2H-SnS₂, 2D slab, thickness of 4 layers
functional: revPBE+D3(BJ)
hole eff. mass (directional harmonic avg.): 1.201 m_0

SnSSe in Cm, sheet, 2 layers
functional: PBE+D3(BJ)
remark: doubtful
hole eff. mass (directional harmonic avg.): 0.420 m_0

PbF₄ in I4/mmm, No. 139
functional: r²SCAN+D3(BJ)
remark: doubtful
hole eff. mass (directional harmonic avg.): 3.574 m_0

Sn₂SeO₃ in R3̄m, No. 166
functional: PBEsol
remark: doubtful
hole eff. mass (directional harmonic avg.): 1.288 m_0

MoSeTe in P6₃mc, No. 186
functional: LDA
hole eff. mass (directional harmonic avg.): 1.129 m_0
Hill shear modulus: 39.85 GPa
Young's modulus (Voigt–Reuss–Hill average): 95.09 GPa
c11: 168.7 GPa
c12: 38.40 GPa

β-InSe in P6₃/mmc, No. 194, 2D slab, thickness of 3 layers
functional: r²SCAN+D3(BJ)-ATM
hole eff. mass (directional harmonic avg.): 3.083 m_0

ScInAl2N4 in Pm
functional: r2SCAN
remark: doubtful
hole eff. mass (directional harmonic avg.): 1.364 m_0

Cs₂Y₂Hg₂Se₅S in Amm2, No. 38
functional: PBEsol
hole eff. mass (directional harmonic avg.): 0.439 m_0
CsYHgSe₃–CsYHgS₃ mixing energy (Cmcm endmembers as reference): 0.241 meV/atom